Measurements on the (110) surface of GaAs (F-43m) find an ionisation energy of 5.4 eV (single crystal, (110) face, cleaved surface, photoelectric yield spectra). Within PBE+D3(BJ), the (110) face of zinc-blende GaAs [F4̄3m] (14.2 Å film) is found to have an ionization energy of 4.86 eV. Experiment gives CsCl (Pm-3m) an ionisation energy of 7.71 eV (photoelectric threshold). The (110) face of CsCl [Pm3̄m] (8.4 Å film) was studied in PBE+D4, where its ionization energy equals 5.15 eV. The (11-20) surface of In2PSb [P3m1] (6.6 Å film) was studied in DFT-PBEsol, where its ionization energy equals 5.05 eV. Within WC, the (010) face of Bi₄PO₄Cl [C2/m] (3.9 Å film) is found to have an ionization energy of 4.57 eV. As measured, SiO2 (amorphous) has an ionisation energy of 9.4 eV. Within DFT-PBEsol, the (010) face of SiO₂ [Cc] (8.7 Å film) is found to have an ionization energy of 6.61 eV. The (010) face of Si₄C₃Ge [Cm] (8.1 Å film) was studied in DFT-r2SCAN, where its ionization energy equals 4.93 eV. The (001) surface of α-PbF2 [Pnma] (3.9 Å film) was studied in RPBE, where its ionization energy equals 6.62 eV. The (100) face of ordered Hf₀.₅Zr₀.₅O₂ [P2₁] (10.1 Å film) was studied in DFT-PBEsol, where its ionization energy equals 7.28 eV. Within PW91, the (100) face of orthorhombic MgGeN₂ [Pna2₁] (13.8 Å film) is found to have an ionization energy of 4.63 eV. The (0001) face of beta-Si₃N₄ (7.3 Å film) was studied in HSE06@PBE, where its ionization energy equals 6.67 eV. Within DFT-r2SCAN, a 2D sheet of InGaSeTe [R3m] (2 layers) (remark: doubtful) is found to have an ionization energy of 5.88 eV. The (112̄0) face of GaAl₂P₃ [P3m1] (3.9 Å film) was studied in DFT-PBE, where its ionization energy equals 5.89 eV. Within rev-vdW-DF2, the (11-20) surface of wurtzite InN [P63mc] (7.0 Å film) is found to have an ionization energy of 5.51 eV. The (110) face of Na₂LiGaAs₂ [Cmce] (9.2 Å film) was studied in DFT (LDA), where its ionization energy equals 4.12 eV. In experiments on SnO2 (P42/mnm), the ionisation energy is 8.6 eV. The (001) surface of anatase-type SnO2 [I41/amd] (20.8 Å film) was studied in DFT-HSE06 (remark: doubtful: the step to a band edge, which was taken from another method's bands, may not hold here), where its ionization energy equals 7.49 eV. A sheet of GaSe was studied in DFT-PBEsol, where its ionization energy equals 5.84 eV.